DFT results

When Mn6C (P-31m) is calculated with r²SCAN, the energy of formation is 0.41 eV per atom.
We ran r²SCAN on CoNiGe2 (P2_1/m) and found that its energy of formation is -0.03 eV per atom.
When iridium disulfide (IrS2) (P4_2/mnm) is calculated with TM, the energy of formation is -0.20 eV per atom. Experimentally, IrS2 (Pnma) has a formation enthalpy of -138 kJ/mol.
We ran PET-MAD-S 1.6 (machine-learned potential) on ordered Cd0.6Hg0.4S0.8Se0.2 (Imm2) and found that its energy of formation is -0.47 eV per atom.
We ran GGA-PBEsol on ordered Al2Zr0.5Hf0.5O5 (Amm2) and found that its energy of formation is -3.15 eV per atom.
We ran GGA-PBEsol on NiAuCu3In (P3m1) and found that its energy of formation is 0.02 eV per atom.
When Ba2PdO3 (Immm) is calculated with vdW-DF-cx (remark: doubtful: it includes the strain energy of another functional's geometry), the energy of formation is -2.18 eV per atom.
When Pt2MoS4Se2 (P-6m2) is calculated with r²SCAN (remark: doubtful: it includes the strain energy of another functional's geometry), the energy of formation is -0.11 eV per atom.
We ran rev-vdW-DF2 on YIn2BiTe4 (P2/m) (remark: doubtful: it includes the strain energy of another functional's geometry) and found that its energy of formation is -0.62 eV per atom.
When CoCu3 (Pm-3m) is calculated with GGA-PBEsol, the energy of formation is 0.19 eV per atom.
When CdPb4Se5 (I4/mmm) is calculated with HSE, the energy of formation is -0.59 eV per atom.
We ran LDA on Sc4PSe3 (I4/mmm) (remark: doubtful: it includes the strain energy of another functional's geometry) and found that its energy of formation is -1.72 eV per atom.
We ran MACE-MPA-0 (machine-learned potential) on BaZrSnO5 (C2/c) and found that its energy of formation is -2.71 eV per atom.
We ran SCAN+rVV10 on ZrSn3SSe7 (Cm) (remark: doubtful: it includes the strain energy of another functional's geometry) and found that its energy of formation is -0.64 eV per atom.
When AgGa3AsPSe2 (P2) (P2 site ordering) is calculated with OFR2 (remark: doubtful: it includes the strain energy of another functional's geometry), the energy of formation is -0.43 eV per atom.
When WSnSSe2Te (P3m1) is calculated with HSE (remark: doubtful: it includes the strain energy of another functional's geometry), the energy of formation is -0.15 eV per atom.
We ran r²SCAN on SnPbGe6Se6Te2 (Pm) (remark: doubtful: it includes the strain energy of another functional's geometry) and found that its energy of formation is -0.18 eV per atom.
When Ti6In2O (Fm-3m) is calculated with SevenNet-0 (machine-learned potential), the energy of formation is -0.73 eV per atom.
We ran GGA-PBEsol on Zr4FeNi (I422) and found that its energy of formation is -0.25 eV per atom.
We ran OFR2 on Co4ZnSi3 (R3) (remark: doubtful: it includes the strain energy of another functional's geometry) and found that its energy of formation is -0.42 eV per atom.
We ran RPA@r2SCAN on HfZrRuNi (P4mm) (remark: doubtful: it includes the strain energy of another functional's geometry) and found that its energy of formation is -0.53 eV per atom.
When In4Ga2Sb3As3 (P-4m2) is calculated with SG4, the energy of formation is -0.07 eV per atom.
When U2Co2Ga (P4/mbm) is calculated with GGA-PBEsol, the energy of formation is -0.21 eV per atom.
When lacunar spinel Ti4GaS8 is calculated with MS0, the energy of formation is -1.35 eV per atom.
We ran SevenNet-0 (machine-learned potential) on AuCu2Sn3 (P63/mmc) and found that its energy of formation is -0.10 eV per atom.
When RuPd4Zn5 (P4/mmm) is calculated with r²SCAN, the energy of formation is -0.45 eV per atom.
We ran OFR2 on Hf3Ga5 (Pmmm) (remark: doubtful: it includes the strain energy of another functional's geometry) and found that its energy of formation is -0.46 eV per atom.
When NbZr3Se6Te2 (P3m1) is calculated with optPBE-vdW, the energy of formation is -1.01 eV per atom.
We ran HSE on MoPt2Se4STe (Cm) (remark: doubtful: it includes the strain energy of another functional's geometry) and found that its energy of formation is -0.33 eV per atom.
When Hg4SSe2Te (P4mm) is calculated with GGA-PBEsol, the energy of formation is -0.06 eV per atom.
We ran MACE-MPA-0 (machine-learned potential) on Cu8Al (I4/mmm) and found that its energy of formation is -0.09 eV per atom.
When NiRuCu3 (Imm2) is calculated with GGA-PBEsol, the energy of formation is 0.13 eV per atom.